Computed values

Hg6Sb5Br7 (space group Pa-3) / a photodiode's simulation (drift-diffusion, with HSE06's gap and AMSET on r²SCAN's bands) / photodiode bandwidth 0.53 GHz / bandwidth-efficiency product 0.53 GHz / saturation current density 92.4 A/cm² / quantum efficiency at 355 nm 100 %
strontium orthoplumbate (space group Pbam, orthorhombic) / a photodiode's simulation (drift-diffusion, with HSE06's gap and AMSET on r²SCAN's bands) / photodiode bandwidth 8.01 GHz / bandwidth-efficiency product 8.01 GHz / saturation current density 829.3 A/cm² / quantum efficiency at 266 nm 100 %